Computed values

r2SCAN+rVV10 predicts that Li3Sn3S8 (R-3m) has a current spin polarization (I_maj − I_min)/(I_maj + I_min) of -99 %, an rms electron velocity at the Fermi level of 1.87 10⁵ m/s, a lowest intraband plasma frequency over all polarization directions of 0.77 eV, a ρλ figure of merit of 94.6 10⁻¹⁶ Ω m², a ρ × λ (best axis) of 56.5 10⁻¹⁶ Ω m² and a highest ρλ among the transport axes of 142.7 10⁻¹⁶ Ω m².